DFT results

formula	space group	theory	remark	energy of formation [eV per atom]
Au1 Ba4 Bi2 Cu1	P4/mmm, #123	BEEF-vdW	-	-0.77
Mn2Fe3Pt2Ni3	P4/mmm	HSE06	not the ground state; doubtful: it includes the strain energy of another functional's geometry	-0.31
Li1 Ru1 Se3	R-3, #148	HSE06	doubtful: it includes the strain energy of another functional's geometry	-0.42
NbCu2	Fd-3m	HSE06	-	0.15
Mo1 Ni1 V2	P4/mmm, #123	rSCAN	doubtful: it includes the strain energy of another functional's geometry	-0.07
Pb3Y2MoO9	P-3m1	r2SCAN-L	doubtful: it includes the strain energy of another functional's geometry	-2.29
Mg1 Pt3 Si1 Zn1	R3m, #160	r2SCAN	-	-0.68
N4 Ti3 V1	Cmmm, #65	r2SCAN	-	-1.78
O9 Pb3 Sr1 Ta2	P-3m1, #164	MS1	-	-2.18
K1 S2 Zr1	R-3m, #166	PBEsol	-	-1.59
Ca1 Cd1 Cl6 In2	R3, #146	HSE06	-	-1.45
Mo13 Ta1 Ti2	P4/mmm, #123	HSE06	-	-0.10
AgRa2ReO6	Fm-3m	PBEsol	-	-1.99
Ba4 O11 Zr4	Amm2, #38	WC	doubtful: it includes the strain energy of another functional's geometry	-3.35
Cs1 I3 Mn1	Pm-3m, #221	GAM	doubtful: it includes the strain energy of another functional's geometry	-1.05
SrMgCu4Sn2	R-3m	PBEsol	-	-0.17
S1 Se2 Te1 Zn4	P-4m2, #115	r2SCAN	-	-0.78
Pd15 Pt1	P-6m2, #187	HSE06	doubtful: it includes the strain energy of another functional's geometry	0.04
B2 Pd1 Pt5	Immm, #71	PBEsol	-	-0.21
Hf1 Mg1 O6 Sc2	R-3, #148	HSE06	-	-3.48
Fe5 Ni4 Si3	Imm2, #44	HSE06	-	-0.35
Mg3 S2 Sn3 Te4	P4mm, #99	MACE-MPA-0 (machine-learned potential)	-	-0.59
Hg1 Mg1 S3 Zn1	P3m1, #156	PBEsol	-	-0.77
Al3 Co2 Mn1	I4/mmm, #139	PET-OMat-S (machine-learned potential)	-	-0.47